With r2SCAN, we obtain for a Sn substitutional on Al (SnAl) in Ni2Al3 (P-3m1) (the lowest of the inequivalent sites, rich limits set by the pure elements or spontaneous vacancies, ignoring other compounds) (remark: not checked against measurements) a defect formation energy of dissolved Sn, Ni-rich chemical potentials, bulk Sn reference of -0.38 eV and a defect formation energy of dissolved Sn, Al-rich chemical potentials, bulk Sn reference of 0.69 eV.
Calculations on one triplet O2 molecule in a-HfO2 (at one cell's lowest site, centred 1.98 Å from the nearest atom of the undisturbed glass, closest contact O to O 2.16 Å) with rev-vdW-DF2 on r2SCAN+rVV10 geometries (remark: not checked against measurements; a learned potential made the glass; the search can miss sites where the gas takes an electron or reacts; the gas is partly an ion, which semilocal DFT favours; some of the gas's spin passes to the glass) yield an incorporation energy relative to the isolated gas species (negative if bound) of 1.22 eV.
Calculations on the F interstitial (F_{i}) in molybdenum mononitride (MoN) (Pnma) (most stable site, F next to 3 Mo and 4 N, host N displaced off the lattice sites, F taken from F2 gas) with RPBE on rescaled r2SCAN geometries (remark: not checked against measurements; the defect's cell may have distorted, which slightly raises its energy) yield a solution energy E_sol excluding zero-point energy of 2.06 eV and a ZPE-corrected solution energy (ZPE from r2SCAN) of 2.12 eV.
With r2SCAN, we obtain for the Cd interstitial (Cd_{i}) in titanium diboride (TiB2) (P6/mmm) (remark: not checked against measurements; may not be converged with the cell's size; it pushes an atom of B off its site) a heat of solution of Cd from bulk cadmium of 13.22 eV.
With r2SCAN+rVV10 on r2SCAN geometries, we obtain for Nb interstitial in a-Si3N4 (charge 0, mean over cells' lowest sites) (remark: not checked against measurements; a learned potential made the glass; the guest binds to a flaw of the glass in some cells) an incorporation energy with respect to bulk Nb of 1.11 eV and a solution energy referenced to the isolated Nb atom of -5.65 eV.
With r2SCAN, we obtain for a Mg substitutional on Mo (MgMo) in moly disilicide (MoSi2) (I4/mmm) (rich limits set by the pure elements or spontaneous vacancies, ignoring other compounds) (remark: not checked against measurements; may not be converged with the cell's size) a defect formation energy of dissolved Mg, Mo-rich chemical potentials, bulk Mg reference of 3.61 eV and a defect formation energy of dissolved Mg, Si-rich chemical potentials, bulk Mg reference of 2.20 eV.
With r2SCAN, we obtain for a Ca substitutional on Ta (CaTa) in Ta4N5 (I4/m) (remark: not checked against measurements) a solution energy of Ca relative to bulk Ca and bulk Ta of 0.40 eV.
Calculations on a Mn substitutional on Mo (MnMo) in trimolybdenum silicide (Mo3Si) (Pm-3n) (rich limits set by the pure elements or spontaneous vacancies, ignoring other compounds) with PBEsol on r2SCAN geometries (remark: not checked against measurements) yield a defect formation energy of dissolved Mn, Mo-rich chemical potentials, bulk Mn reference of 0.53 eV and a defect formation energy of dissolved Mn, Si-rich chemical potentials, bulk Mn reference of 0.03 eV.
Calculations on Ga interstitial in a-WO3 (charge +3, Fermi level at mid-gap, mean over cells' lowest sites) with HSE06 on r2SCAN geometries (remark: not checked against measurements; a learned potential made the glass; the glass settled further in some cells) yield a solution energy referenced to the isolated Ga atom of -8.84 eV.
With RPBE on r2SCAN geometries, we obtain for the Pd interstitial (Pd_{i}) in vanadium(III) nitride (VN) (P-6m2) (remark: not checked against measurements; it pushes an atom of V off its site) a heat of solution of Pd from bulk palladium of 12.49 eV.
With PBEsol on r2SCAN geometries, we obtain for an extra Ga atom in amorphous LaAlO3 (charge 0, mean over cells' lowest sites) (remark: not checked against measurements; a learned potential made the glass; charge or spin leaves the guest in some cells) an incorporation energy with respect to bulk Ga of 1.95 eV and a solution energy referenced to the isolated Ga atom of -1.11 eV.
With PBEsol on r2SCAN geometries, we obtain for a Nb substitutional on Al (NbAl) in copper dialuminide (CuAl2) (I4/mcm) (rich limits set by the pure elements or spontaneous vacancies, ignoring other compounds) (remark: not checked against measurements) a defect formation energy of dissolved Nb, Cu-rich chemical potentials, bulk Nb reference of 0.06 eV and a defect formation energy of dissolved Nb, Al-rich chemical potentials, bulk Nb reference of 0.32 eV.
Calculations on Ge interstitial in a-Ru72B28 (relaxed from the largest voids, mean over sites) with r2SCAN (remark: not checked against measurements; a learned potential made the glass) yield an incorporation energy with respect to bulk Ge of 0.30 eV.
Calculations on a Fe substitutional on N (FeN) in ditungsten nitride (W2N) (I41/amd) with RPBE on r2SCAN geometries (remark: not checked against measurements; the host's order may not be its lowest) yield an E_sol(Fe) vs. bulk Fe and N2 of 3.73 eV.
With optB86b-vdW on r2SCAN geometries, we obtain for Re on Sc's site in Al3Sc (Pm-3m) (remark: not checked against measurements) a solution energy of Re relative to bulk Re and bulk Sc of 2.64 eV.
Calculations on an extra Rh atom in borophosphosilicate glass with 3 B and 2 P per 14 Si (charge +3, Fermi level at mid-gap, mean over cells' lowest sites) with HSE06 on r2SCAN geometries (remark: not checked against measurements; the glass is a bond-switching model) yield a solution energy referenced to the isolated Rh atom of 3.79 eV.